- (2×1) phase of H-covered Si(001), loss peak (mostly the Si-H stretch of SiH bonded to three Si) in the infrared difference spectrum (after less before, reacting groups only, field normal to the surface, 20 cm-1 line width) of the step BH3(g) + H* → BH2* + H2(g) (at a surface Si atom), computational cell 2.4 nm² in area: r2SCAN+rVV10 (remark: not checked against measurements; this method's intensities are noisy on Si and Ge, and weak ones by twofold or more; the product may have lower forms) per-cell reduction in infrared intensity IIR, from peak height as a single-line equivalent 34 km/mol
- amorphous SiO2 with 4.1 OH per nm², loss peak (mostly the O-H stretch of OH bonded to Si; the higher in wavenumber of 2 such) in the infrared difference spectrum (after less before, reacting groups only, field normal to the surface, 20 cm-1 line width) of the step O-H* + SiHCl3 → O-SiHCl2* + HCl, 1.5 nm² cell: r2SCAN+rVV10 (remark: not checked against measurements; one small patch, and a learned potential made the glass; the product may have lower forms) per-cell reduction in infrared intensity IIR, from peak height as a single-line equivalent 60 km/mol